Hole transport in tetragonal Ruddlesden-Popper Hf2Sr3O7 was studied in r2SCAN with spin–orbit coupling, where its S at carrier concentration 1e+18 cm⁻³ and T = 900 K equals 832 μV K⁻¹, its S at carrier concentration 1e+19 cm⁻³ and T = 900 K equals 633 μV K⁻¹, its S at carrier concentration 1e+20 cm⁻³ and T = 900 K equals 436 μV K⁻¹ and its S at carrier concentration 1e+21 cm⁻³ and T = 900 K equals 246 μV K⁻¹.
Within r2SCAN with spin–orbit coupling, hole transport in stannite-type InZn2CuSe4 (remark: The undoped crystal's own electrons and holes change the coefficient by 10 μV/K or more up to 10¹⁸ per cm³ at 600 K and up to 10¹⁹ at 900 K, and the second set's often at heavier doping and lower temperature too. Those values, of which some even have their sign reversed, hang on the gap, and on giving electrons and holes the same relaxation time. r2SCAN usually makes a gap too narrow. HSE06 gives these bands a gap of 1.37 eV) is found to have a (PF/τ)_max (300 K, abs(S) ≥ 100 μV/K) of 13 ×10¹⁰ W/(m K² s).